{"formula": "Au2BiScSe4 (gold bismuth scandium selenide)", "sg": "Amm2", "xc": "WC", "calculated band gap [eV]": 0.16}
{"formula": "YPd2Tl3 intermetallic", "sg": "P6/mmm", "xc": "PET-OMAD-S (machine-learned potential)", "second-order elastic constant C44 [GPa]": 32.74, "isotropic Poisson ratio (VRH)": 0.357, "polycrystalline longitudinal elastic wave velocity vl [km s⁻¹]": 3.329, "polycrystalline shear wave velocity [km s⁻¹]": 1.572, "Debye temperature from elastic wave velocities [K]": 187.6}
{"formula": "MoSnPtS6 (molybdenum tin platinum sulfide)", "sg": "P3m1", "xc": "MS0", "remark": "doubtful: it includes the strain energy of another functional's geometry", "formation energy per atom [eV atom⁻¹]": -0.37}
{"formula": "CaBe2Ge2-type YIr2Si2", "xc": "r2SCAN meta-GGA", "DOS within ~0.2 eV of EF [states/eV per atom]": 0.467}
{"formula": "Co3AlCu2 intermetallic", "sg": "Amm2", "xc": "EAM (force field)", "K0 [GPa]": 101}
{"formula": "Ca4CdPb2 intermetallic", "sg": "R-3m", "xc": "DFT (PBEsol)", "Hill-averaged shear modulus GH [GPa]": 23.07, "VRH-averaged elastic modulus E [GPa]": 56.18, "second-order elastic constant C11 [GPa]": 65.78, "second-order elastic constant C12 [GPa]": 18.87, "second-order elastic constant C13 [GPa]": 15.75, "second-order elastic constant C33 [GPa]": 66.03}
{"formula": "TaCo intermetallic", "sg": "P4/mmm", "xc": "r2SCAN meta-GGA", "ρ_calc [g/cm^3]": 14.40, "mean nearest-neighbour distance [Å]": 2.658, "lattice parameter along the a axis [Å]": 2.783, "c [Å]": 3.573, "average nearest-neighbor distance at the 12-coordinate Co site [Å]": 2.699}
{"formula": "GaFe intermetallic", "sg": "Pm-3m", "xc": "DFT (PBEsol)", "Debye temperature from elastic wave velocities [K]": 467.7}
{"formula": "C16H6S6", "sg": "C2/c", "case": "at p = 2 GPa", "xc": "r2SCAN+D3(BJ)", "remark": "doubtful", "electron effective mass m* [m₀]": 2.31}
{"formula": "InGa2AlSb4", "sg": "I-4", "xc": "HSE06 hybrid DFT", "second-order elastic constant C33 [GPa]": 77.24, "second-order elastic constant C44 [GPa]": 39.54, "isotropic Poisson ratio (VRH)": 0.248, "empirical Vickers hardness estimate [GPa]": 4.719, "polycrystalline longitudinal elastic wave velocity vl [km s⁻¹]": 4.218, "polycrystalline shear wave velocity [km s⁻¹]": 2.443}
{"formula": "LiNbO3 (lithium niobium oxide)", "sg": "R3m", "xc": "mBEEF", "calculated Eg (direct) [eV]": 4.422, "lab value": "LiNbO3 (R3c): smallest direct gap = 4.3 eV (single crystal, 298 K, direct transition)"}
{"formula": "WOs3 intermetallic", "sg": "Pmmn", "xc": "HSE12s+SOC", "calculated band gap [eV]": 0.00}